DFT results

Compound & Symmetry & System & Functional & Density of states within about 0.4 eV of the Fermi energy [states/eV per atom] \\
\hline
Ta$_{2}$WMoSe$_{8}$ & P3m1 & S at the Se position (site 1 of 8), 1 out of 24 & rVV10 & 0.380 \\